α-quartz SiO2 (P3221), Zr on Si's site next to interstitial H, charge -1
functional: r2SCAN meta-GGA
Bader charge on a single O atom at 2.8 Å from the defect centre: -1.62 e
Bader charge on a single Si atom at 3.0 Å from the defect centre: 3.21 e
Bader charge on a single O atom at 3.0 Å from the defect centre: -1.61 e
Bader charge on a single O atom at 3.2 Å from the defect centre: -1.62 e
Bader charge on a single Si atom at 3.5 Å from the defect centre: 3.23 e
Bader charge on a single O atom at 3.6 Å from the defect centre: -1.62 e